First-principles data

1. germanium-I, point defect Ru_Ge, neutral charge state: PBEsol (remark: from a small supercell, whose images affect the defect strongly; the host's gap nearly or wholly closes in this functional; sensitive to a small gap between the defect's levels) Ru–Ge bond-stretching force constant (4 nearest Ge neighbours) 9.8 eV/Å²